DFT results

Task: estimate the HSE06 result for AgPtRhO4 (P2/m) (temperature: 300).
Answer: c-axis κ_l at T = 300 K obtained by solving the BTE at the HSE06 level 23.64 W/m·K

Q: What does HSE06+D3 give for Si2AsP (P-6m2) (temperature: 300)?
A: The c-axis κ_l at T = 300 K obtained by solving the BTE at the HSE06 level is 2.88 W/m·K.

Q: What does HSE06 give for ZnGa2GeN4 (I-42m) (temperature: 300)?
A: The c-axis κ_l at T = 300 K obtained by solving the BTE at the HSE06 level is 92.79 W/m·K and the HSE06 gain in phonon thermal conductivity at 300 K on removing isotope scattering is 11.1 %.

Q: What does HSE06 give for Mg12Se2S21 (P3) (temperature: 300)?
A: The c-axis κ_l at T = 300 K obtained by solving the BTE at the HSE06 level is 1.53 W/m·K.

Q: What does HSE06 give for Sm4Ti3O12 (R-3) (temperature: 300)?
A: The c-axis κ_l at T = 300 K obtained by solving the BTE at the HSE06 level is 1.48 W/m·K.

Task: estimate the HSE06 result for ZnPtO2 (P-4m2) (temperature: 300).
Answer: c-axis κ_l at T = 300 K obtained by solving the BTE at the HSE06 level 22.03 W/m·K

Task: estimate the HSE06 result for Cu3Ta7O19 (P-1) (temperature: 300).
Answer: c-axis κ_l at T = 300 K obtained by solving the BTE at the HSE06 level 3.94 W/m·K

Q: What does HSE06 give for 2H delafossite CuAlO2 (temperature: 300)?
A: The c-axis κ_l at T = 300 K obtained by solving the BTE at the HSE06 level is 81.03 W/m·K.
In the lab, CuAlO2 (delafossite, R-3m) shows a thermal conductivity of 3.5 W/(m K) (298 K, bulk material).